First-principles data

Q: What does r²SCAN give for rhombohedral LiZr2RhIrCuSn2 in R3m (temperature: 600, carriers: holes, doping: 19)?
A: The AMSET hole mobility along the second-best axis at 600 K is 13 cm²/Vs, the fraction of hole scattering due to polar phonons in the pure crystal at 600 K is 91 %, the intrinsic hole–polar-phonon scattering rate at 600 K is 105.7 per ps, the AMSET-calculated mobility at 600 K for a hole concentration of 10¹⁹ cm⁻³ is 12 cm²/Vs, the electrical conductivity σ computed with AMSET for 10¹⁹ cm⁻³ hole doping at 600 K is 19 S/cm and the maximum p-type power factor along the best axis at 600 K from AMSET is 76.9 μW/(cm K²).